## W(110), with half a layer of O in threefold hollows (2×1), surface W atom (bonded to 2 O and 10 W, and to Cl of the adsorbate; 1.1 Å below the adsorbate-free surface's top heavy atom) beside reacted MoO2Cl2 (split into ClMoO2 (on W) and Cl (on W)), coverage 0.88 per nm²
r2SCAN+rVV10 results
remark: other products may be lower
shortest bond length W-O: 2.05 Å
longest bond length W-O: 2.10 Å
shortest bond length W-W: 2.70 Å
longest bond length W-W: 3.23 Å
bond length W-Cl (to the adsorbate): 2.57 Å

## reaction MoCp(CO)2(NO)* + O* → Mo(cyclo[CCHCHCHCH])(CO)2(NO)* + OH* on Mo(110) precovered with 11.4 O per nm², 1.75 nm² cell
harmonic transition-state theory on r2SCAN+rVV10//rev-vdW-DF2 results
remark: the same calculation in rev-vdW-DF2 missed its lab check on clean surfaces' barriers; the layer rearranges into a higher form than its reference, and a lower one may exist; the layer rearranges into a lower form than its reference; the layer has a lower arrangement that the search missed; may be too fast, as any rise to the separated fragments isn't counted
log10 of the forward rate constant in s⁻¹ (200 °C, per site at unit coverages): -10.8
log10 of the forward rate constant in s⁻¹ (300 °C, per site at unit coverages): -6.7
log10 of the forward rate constant in s⁻¹ (400 °C, per site at unit coverages): -3.7

## clean β-Ga₂O₃(010) slab, surface Ga atom (bonded to 3 O, and to N of the adsorbate; 0.2 Å below the adsorbate-free surface's top heavy atom; one of 3 alike) beside intact adsorbed HfCp(NMe2)3, coverage 0.73 per nm²
r2SCAN+rVV10 results
remark: the surface is metastable, as it has a lower form; partly dissociated, with a bond stretched by over 18%; a bond of the surface opens
shortest bond length Ga-O: 1.79 Å
longest bond length Ga-O: 1.94 Å
bond length Ga-N (to the adsorbate): 1.98 Å

## V₂AlC (space group P6₃/mmc), Pdᵢ migration
r²SCAN results
magnetic moment of Pd (in the lowest state): 0 μB
relaxation volume (in the lowest state): 18.0 Å³
shortest Pd-Al distance (in the lowest state): 2.19 Å
shortest Pd-V distance (in the lowest state): 2.74 Å